Ge(110), with one H on each top Ge atom, etch step (*Ge)(*GeH)2GeH + I(g) → (*Ge)(*GeH)2Ge• + HI(g) (I• taking H), 1.36 nm² cell
functional: HSE06-D3(BJ)//r²SCAN+rVV10 with a CCSD(T) cluster correction
remark: this method missed its lab check on barriers; a barrierless path may exist; a lower path may exist; no saddle was found; semilocal DFT tends to lower or remove radicals' barriers
activation barrier (from the adsorbed state): 0.31 eV

hydroxylated (001) surface of anatase TiO2 with 4.7 terminal OH groups per nm², surface O atom (bonded to 2 Ti, and to Ti of the adsorbate; 1.0 Å below the adsorbate-free surface's top heavy atom) beside the adsorbed product of the step O-Ti(OMe)3* + H2O → O-Ti(OH)(OMe)2* + MeOH (earlier: Ti(OMe)4 monomer binds at O-H and loses OMe as MeOH), coverage 0.78 per nm²
functional: r²SCAN on r²SCAN+rVV10 geometries
remark: the real surface's full reconstruction is left out; the product may have lower forms
Bader charge of O (ground state): -1.18 e
Bader charge of O (with the core hole, counting its charge): -0.76 e

wurtzite ZnS with Cd on 4.17% of the cation sites, stress-free, one quasi-random Zn46Cd2S48 cell
functional: r2SCAN
remark: not checked against measurements
electromechanical coupling kt²: 0.3 %

antipolar orthorhombic (Pbca) HfO2 with Ca on 6.25% of the cation sites and compensating vacancies on 3.12% of the O sites, clamped to the polar phase's (001) plane at -2% biaxial strain, in its own lowest orientation, one quasi-random Hf30Ca2O62 cell
functional: r²SCAN+rVV10
volume per cation site: 33.18 Å³
mean in-plane stress (positive if tensile): -0.4 GPa